DFT results

DFT-HSE06 gives the (0 1 0) surface plane of MgSc5Se6 [#12] (11.5 Å film) a theoretical bandgap energy of 0.00 eV.
HSEsol predicts that the (110) surface of SrAuBi [F-43m] (12.5 Å film) has a theoretical bandgap energy of 0.37 eV.